According to r2SCAN meta-GGA, the (001) surface plane of tetragonal Al4Si (space group I4/m, #87) (film thickness 14.1 Å) has a nearest-neighbor distance averaged over all atoms of 2.746 Å, a film thickness t from the outermost nuclear positions of 11.94 Å and a minimum interatomic distance of 2.697 Å.
According to r2SCAN meta-GGA, the (110) surface plane of tetragonal PdY2Ca (space group P4/mmm, #123) (film thickness 10.0 Å) has a nearest-neighbor distance averaged over all atoms of 3.042 Å, a film thickness t from the outermost nuclear positions of 8.053 Å and a minimum interatomic distance of 2.810 Å.
At the r2SCAN meta-GGA level, the (100) surface plane of tetragonal ScMg4Se5 (space group I4/mmm, #139) (film thickness 7.7 Å) shows a nearest-neighbor distance averaged over all atoms of 2.606 Å, a film thickness t from the outermost nuclear positions of 6.161 Å and a minimum interatomic distance of 2.560 Å.
According to DFT (PBEsol), the (100) surface of Pt2Au (space group I4/mmm) (4.2 Å film) has a nearest-neighbor distance averaged over all atoms of 2.664 Å, a film thickness t from the outermost nuclear positions of 2.843 Å and a minimum interatomic distance of 2.548 Å.
According to DFT (PBEsol), a (110) film of YScIrZn (about 10 Å thick, with Hf for the outermost Sc) has a nearest-neighbor distance averaged over all atoms of 2.703 Å, a distance between the outermost atomic planes of 7.956 Å and a separation between a replacement atom and the closest atom in the rest of the thin film of 2.601 Å.
According to r2SCAN meta-GGA, the (100) surface plane of tetragonal Bi3La (space group I4/mmm, #139) (film thickness 11.8 Å) has a nearest-neighbor distance averaged over all atoms of 3.307 Å, a film thickness t from the outermost nuclear positions of 10.10 Å and a minimum interatomic distance of 3.168 Å.
According to DFT (PBEsol), the (110) surface of BiTeS (space group C2/m) (4.1 Å film) has a nearest-neighbor distance averaged over all atoms of 2.661 Å, a film thickness t from the outermost nuclear positions of 2.203 Å and a minimum interatomic distance of 2.537 Å.
According to r2SCAN meta-GGA, the (001) surface plane of orthorhombic Rh3V2 (space group Immm, #71) (film thickness 6.9 Å) has a nearest-neighbor distance averaged over all atoms of 2.554 Å, a film thickness t from the outermost nuclear positions of 5.224 Å and a minimum interatomic distance of 2.539 Å.
At the DFT (PBEsol) level, a (001) film of Ca2PtAs2 (about 10 Å thick (on the ordered crystal's own axes), with P for the outermost As) shows a nearest-neighbor distance averaged over all atoms of 2.613 Å, a distance between the outermost atomic planes of 7.402 Å and a separation between a replacement atom and the closest atom in the rest of the thin film of 2.373 Å.
According to HSE06 hybrid DFT, the (11-20) surface plane of trigonal BiCdCsBr6 (space group P312, #149) (film thickness 14.5 Å) has a nearest-neighbor distance averaged over all atoms of 2.805 Å, a film thickness t from the outermost nuclear positions of 13.92 Å and a minimum interatomic distance of 2.511 Å.
At the DFT (PBEsol) level, the (11-20) surface of RuCoNi2 (space group R-3m) (3.8 Å film) shows a nearest-neighbor distance averaged over all atoms of 2.343 Å, a film thickness t from the outermost nuclear positions of 2.413 Å and a minimum interatomic distance of 2.203 Å.
According to DFT (PBEsol), the (10-10) surface plane of hcp Er (film thickness 6.1 Å) has a nearest-neighbor distance averaged over all atoms of 3.424 Å, a film thickness t from the outermost nuclear positions of 4.167 Å and a minimum interatomic distance of 3.379 Å.
According to r2SCAN meta-GGA, the (001) surface plane of tetragonal Sc4AsSe4 (space group I4/m, #87) (film thickness 10.8 Å) has a nearest-neighbor distance averaged over all atoms of 2.631 Å, a film thickness t from the outermost nuclear positions of 8.844 Å and a minimum interatomic distance of 2.613 Å.
At the r2SCAN meta-GGA level, the (11-20) surface plane of rhombohedral RhCoLa2O6 (space group R-3, #148) (film thickness 5.6 Å) shows a nearest-neighbor distance averaged over all atoms of 2.015 Å, a film thickness t from the outermost nuclear positions of 4.795 Å and a minimum interatomic distance of 1.803 Å.
According to r2SCAN meta-GGA, the (110) surface of MnRu2Sn (space group Fm-3m) (8.7 Å film) (remark: not the ground state) has a nearest-neighbor distance averaged over all atoms of 2.625 Å, a film thickness t from the outermost nuclear positions of 7.051 Å and a minimum interatomic distance of 2.563 Å.
At the r2SCAN meta-GGA level, the (010) surface of Cu3BiSe4 (space group Pmn21) (13.7 Å film) shows a nearest-neighbor distance averaged over all atoms of 2.405 Å, a film thickness t from the outermost nuclear positions of 12.05 Å and a minimum interatomic distance of 2.295 Å.
At the DFT (PBEsol) level, the (101) surface plane of tetragonal AlIn2Te4 (space group I-42m, #121) (film thickness 17.0 Å) shows a nearest-neighbor distance averaged over all atoms of 2.680 Å, a film thickness t from the outermost nuclear positions of 15.18 Å and a minimum interatomic distance of 2.548 Å.
At the r2SCAN meta-GGA level, the (010) surface plane of orthorhombic NiTaP (space group Pnma, #62) (film thickness 3.6 Å) shows a nearest-neighbor distance averaged over all atoms of 2.330 Å, a film thickness t from the outermost nuclear positions of 2.176 Å and a minimum interatomic distance of 2.218 Å.
According to r2SCAN meta-GGA, the (010) surface plane of orthorhombic SnRh5 (space group Cmmm, #65) (film thickness 11.6 Å) has a nearest-neighbor distance averaged over all atoms of 2.692 Å, a film thickness t from the outermost nuclear positions of 9.575 Å and a minimum interatomic distance of 2.665 Å.
At the r2SCAN meta-GGA level, the (100) surface of LaAu2GaSi (space group P4/nmm) (10.8 Å film) shows a nearest-neighbor distance averaged over all atoms of 2.655 Å, a film thickness t from the outermost nuclear positions of 8.978 Å and a minimum interatomic distance of 2.434 Å.
At the r2SCAN meta-GGA level, the (11-20) surface plane of trigonal Zn2LaAs2 (space group P-3m1, #164) (film thickness 8.5 Å) shows a nearest-neighbor distance averaged over all atoms of 2.612 Å, a film thickness t from the outermost nuclear positions of 6.599 Å and a minimum interatomic distance of 2.487 Å.
According to DFT (PBEsol), the (001) surface of CuIn4 (space group P4/nbm) (11.5 Å film) has a nearest-neighbor distance averaged over all atoms of 2.725 Å, a film thickness t from the outermost nuclear positions of 8.595 Å and a minimum interatomic distance of 2.723 Å.
According to HSE06 hybrid DFT, the (11-20) surface plane of rhombohedral YLi2O6I (space group R-3, #148) (film thickness 7.7 Å) has a nearest-neighbor distance averaged over all atoms of 1.856 Å, a film thickness t from the outermost nuclear positions of 7.242 Å and a minimum interatomic distance of 1.776 Å.
At the r2SCAN meta-GGA level, the (001) surface plane of orthorhombic CoMo5Ta6 (space group Immm, #71) (film thickness 6.7 Å) shows a nearest-neighbor distance averaged over all atoms of 2.711 Å, a film thickness t from the outermost nuclear positions of 4.519 Å and a minimum interatomic distance of 2.692 Å.